Computed values

compound & symmetry & system & method & remark & result \\
\hline
PbIn & - & (010)-oriented film, t$_{film}$ ≈ 10 Å, surface ∥ parent {110}_cubic, outermost In → Mg & DFT (LDA) & doubtful & DOS near E$_{F}$ (about ±0.2 eV) 0.529 states/eV per atom \\
RhCo & P63/mmc & (10-10) surface, 9.1 Å film & WC & - & DOS near E$_{F}$ (about ±0.2 eV) 1.355 states/eV per atom; near-E$_{F}$ spin polarization -19.63 %; maximum atom-resolved spin moment 1.860 μ_B \\